formula	case	method	remark	transition-state O–H bond length for the bond being broken [Å]	absolute value of the transition-state imaginary frequency, frozen slab [cm^-1]	Bader charge on the adsorbate in the transition state (net) [e]	zero-point vibrational energy correction to the forward reaction barrier [eV]
reaction CH3OH* → CH3O* + H* on Ru(10-15) precovered with 2.2 TMM per nm²	1.35 nm² cell, tmm: trimethylenemethane	rev-vdW-DF2	the layer has a lower arrangement that the search missed; counts from the reactant's rearranged layer; the top may be too high, as its layer is in a higher form than the reactant's; the search may have missed a lower arrangement of the layer	1.32	1274	-0.31	-0.20